Computed values

## Si–Si bond cleavage in the SiGe cluster model Si(GeH₃)(SiH₃)(OH)-SiH₃ by F⁻ in aqueous solution, 3 added explicit waters, c(etchant) = 1 mol/L, along the associative path
r2SCAN-D4/SMD//B3LYP-D4 results
remark: this method missed its lab check; the change with temperature is unreliable
log10 of the pseudo-first-order Eyring rate constant per bond in s⁻¹ at 80 °C and 1 mol/L etchant: 0.9

## a-InGaZnO₄ at a low density of 5.53 g/cm³, O atom (bonded to 2 In and 1 Ga; 2.69 Å from the defect) at an O vacancy holding one H (charge -1; as H on metal; the missing O was bonded to 3 In and 1 Zn; nearest metals In at 1.7 Å, Zn at 2.0 Å, In at 2.5 Å, In at 2.7 Å and In at 2.8 Å)
HSE06 on r2SCAN geometries results
remark: such values missed their lab check; a learned potential made the glass; it may ionize in a larger cell; metals trap two of the electrons, and in HSE06 such forms are almost never as stable as charge +1
C_Q(¹⁷O): 5.06 MHz

## hydroxylated α-Al2O3(0001), with 15.3 bridging OH per nm², surface O atom (bonded to 2 Al, and to C of the adsorbate; accepting an H bond from O; level with the adsorbate-free surface's top heavy atom) beside reacted CH2 (turned into CH3 (with H from the slab, on O)), coverage 0.73 per nm²
r2SCAN on r2SCAN+rVV10 geometries results
remark: other products may be lower
net Bader charge of the oxygen atom in the ground state: -1.39 e
final-state Bader charge of O, including the core-hole charge: -0.80 e

## single Ru adatom on the Cu(111) surface whose outermost layer is one-quarter Au
transition-state theory on RPBE with r2SCAN+rVV10's prefactor results
remark: not checked against measurements; the added element's arrangement is assumed
site-to-site jump frequency per path along the easiest direction at 25 °C: 9.6e+06 s⁻¹
site-to-site jump frequency per path along the easiest direction at 100 °C: 1.2e+08 s⁻¹
site-to-site jump frequency per path along the easiest direction at 250 °C: 2.2e+09 s⁻¹
site-to-site jump frequency per path along the easiest direction at 400 °C: 1.1e+10 s⁻¹